First-principles data

Compound, Space group, Case, Method, Remark, Result
cleavage of the Al–N bond by aqueous OH⁻ in the AlF2(H2O)-NHAl(OH)2(H2O) cluster model of AlN, -, "3 additional explicit water molecules, 1 M etchant, hydrolysis", r2SCAN-D4/SMD//B3LYP-D4, "this method missed its lab check; the metal has fewer neighbors than in many solids, so may react far more easily than its film; the metal may hold too few waters; ωB97M-V's barriers on metals are below measured ones; forms with a further bridge, which can be much lower, were left out", largest free energy barrier at 25 °C measured from the reactants or any preceding minimum 39.2 kJ/mol; log10 of the Eyring rate constant per bond (s⁻¹) at 25 °C and 1 M etchant 5.9
one Pb atom on free-standing monolayer 1T-PtS2 with one S vacancy in the upper face, -, -, HSE06+rVV10 on r2SCAN+rVV10 geometries, the same calculation in r2SCAN+rVV10 missed its lab check, "−ΔE_ads at the most stable site, relative to the free atom 3.91 eV; most favorable site energy, adatom on the perfect sheet as reference -2.36 eV"
gaseous Te(tBu)Cl, -, name: (tert-butyl)chlorotellurium, ωB97X-D3(BJ), -, Hirshfeld atomic charge of Te 0.15 e; sum of Hirshfeld atomic charges over the CMe₃ group 0.02 e; Hirshfeld atomic charge of Cl -0.16 e
amorphous In-Ga-O with In:Ga = 1:5, -, "In atom (bonded to 6 O; 2.59 Å from the defect) at interstitial H (charge +1; as a hydroxyl; nearest metals Ga at 2.5 Å, In at 2.6 Å, Ga at 2.6 Å, Ga at 2.7 Å and In at 2.8 Å)", r2SCAN, "not checked against measurements; a learned potential made the glass; without the cell's charged background, about 0.2 eV higher per unit of positive charge; with the core hole its sign may differ", "In 1s binding energy shift in the initial-state approximation, relative to the In mean in the pristine film 0.52 eV; initial-state In 1s core-level binding energy shift relative to the same atom in the defect-free structure 0.48 eV"
rs-AlN with 25 cation% Be and 25 cation% Sn, -, "no applied stress, one SQS realization with cell contents Al24Be12Sn12N48", HSE06 on r2SCAN+rVV10 geometries, not checked against measurements, "valence band edge relative to the wurtzite VBM, with levels aligned at the anions -0.07 eV; conduction-band offset relative to the wurtzite phase, aligned at the anions 0.64 eV"
AlAs (F-43m) with Ge on 3.12% of the As sites (6.8×10²⁰ cm⁻³), -, "periodic array of neutral dopants, at the undoped r2SCAN lattice, no spin-orbit coupling", r2SCAN, "not checked against measurements; the mass is rough, as the band is strongly mixed", "ratio of doped to pristine band group velocity at the Fermi level, with supercell folding corrected for 1"
Dy2O3, Ia-3, "Ca on Dy's site, on the 8a site with 6 O neighbours at a mean 2.28 Å", HSE06, not checked against measurements, highest thermodynamically stable charge state 1 e
SiO2 on (001)-oriented Si0.75Ge0.25 strained to match the silicon lattice, -, Ge atom (bonded to 4 Si at 2.39 to 2.53 Å; 2.3 Å from the defect's centre; 0.5 Å into the Si0.75Ge0.25 from the interface) at a Ge vacancy (charge 0; 2.1 Å into the Si0.75Ge0.25 from the interface) in a stack, r2SCAN ΔSCF on HSE06 geometries, atoms' shifts narrowly missed their lab check; one small model of the interface; the alloy is an ordered stand-in, change in the same atom's Ge 2p binding energy on introducing the defect -0.21 eV
"In-Ga-Zn oxide (amorphous, 2:3:1 metal atomic ratio)", -, "O atom (bonded to 1 In and 2 Ga; 3.55 Å from the defect) at interstitial H (charge -1; as a hydroxyl; nearest metals Ga at 2.3 Å, Ga at 2.4 Å, In at 2.7 Å, In at 2.8 Å and In at 3.0 Å)", r2SCAN, "such values missed their lab check; a learned potential made the glass; metals trap two of the electrons, and in HSE06 such forms are almost never as stable as charge +1; includes a lasting rearrangement of the glass", C_Q (e²qQ/h) of ¹⁷O 4.32 MHz; electric field gradient asymmetry parameter 0.76
α-quartz SiO2, P3221, "Ge on Si's site next to interstitial Cu, charge +2, spin 1/2, about C1 symmetry, nucleus: Ge with 4 O at 1.68 to 1.81 Å, part of the defect, 2.84 Å from the atom with the most spin", r2SCAN on HSE06 geometries, -, e²qQ/h of ⁷³Ge -49.1 MHz; spin-up minus spin-down electron count in the atom's Voronoi cell 0.000 electrons
"initially bare Al(111), then modified (added F: 29.0 per nm²)", -, "recoil ejection of F from the surface, kick along the outward normal to the F atom, which has 2 F-Al bonds to the surface and is outermost, 0.83 nm² cell at 0 K", r2SCAN, this method missed its lab check on differences between elements' cohesive energies, "E_removal (neutral F to infinite separation, unrelaxed) 7.96 eV"
m-HfO2(-111) fluorinated to 18.3 F atoms/nm², -, "one impact of a neutral 50 eV Xe atom, θ_i = 0°, b = 1.14 Å from F at +1.0 Å and 1.30 Å from Hf at −0.5 Å relative to the top, T_slab = 0 K", r2SCAN, "not checked against measurements; one trajectory, not a mean", residual energy change ΔE (relaxed slab and departed species at rest minus unperturbed slab and free projectile) 3.53 eV
initially clean m-ZrO2(001) after O → 2 Br exchange at 2.8 O/nm² (rearranged structure), -, "removal of one surface atom as ZrBr4(g), 1.07 nm² surface cell", rev-vdW-DF2//r2SCAN+rVV10, "not checked against measurements; a rebuilt layer, which a real surface needn't reach; an upper bound", "lowest-energy removal cost among the sites examined, any ligands taken off the surface 3.68 eV"
amorphous In-Zn-O with In:Zn = 5:1, -, "In atom (neighbours O at 2.02, 2.19, 2.28, 2.30 and 2.64 Å; H at 1.83 Å; nearest metal In at 3.17 Å; 1.83 Å from the defect) at interstitial H (charge -1; as H on metal; nearest metals In at 1.8 Å, In at 2.3 Å, In at 2.4 Å, In at 3.6 Å and In at 3.7 Å)", LAK ΔSCF on r2SCAN geometries, "not checked against measurements; a learned potential made the glass; usually not the lowest form at this charge; includes a lasting rearrangement of the glass; without the cell's charged background, about 0.2 eV higher per unit of positive charge", ΔE_B(In 3d) with respect to the pristine-film In average 0.31 eV
niobium at the Σ13 (31-40)[0001] symmetric tilt boundary of hexagonal close-packed Ru, -, 1 solute atom per 0.83 nm², PBEsol, the same calculation in r2SCAN missed its lab check, segregation energy at the preferred site with respect to the substitutional position in bulk Ru (negative = exothermic) -1.08 eV
Si vacancy near the interface of HfO2/SiO2 on Si0.75Ge0.25(001) pseudomorphically strained to Si, -, "1.6 Å from interface 4 on the Si0.75Ge0.25 side, lower Si0.75Ge0.25 (001) abutting SiO2, 4×Si coordination", TASK, one site in one model; one charge is only metastable; the defect moves or rebonds away from this site; includes a wider rearrangement of the stack; not converged with the cell's size; the same calculation in HSE06 missed its lab check, "trap energy E_T − E_V for the +2/0 transition, with respect to the Si0.75Ge0.25 valence band -0.50 eV; trap energy E_T − E_V for the +1/0 transition, with respect to the Si0.75Ge0.25 valence band -0.64 eV"